Calculated properties

We ran PBE+D3(BJ) on trigonal Mo2Ta2S7Se (#156) (lattice fixed to that of Mo2V2S7Se) (remark: doubtful) and found that its electronic density of states near the Fermi level (within about 0.4 eV) is 0.349 states/eV per atom.
When trigonal NbZr2Mo3N6 (#156) is calculated with DFT (r2SCAN), the electronic density of states near the Fermi level (within about 0.4 eV) is 0.479 states/eV per atom and the spin polarization P close to the Fermi level is -4.59 %.
When trigonal Sn6C5Ge (#156) (at 4 gigapascals) is calculated with DFT-PBEsol, the electronic density of states near the Fermi level (within about 0.4 eV) is 0.157 states/eV per atom.
When monoclinic TaNb2C3 (#10) (lattice fixed to that of TaNb2N3) is calculated with DFT (r2SCAN), the electronic density of states near the Fermi level (within about 0.4 eV) is 0.315 states/eV per atom.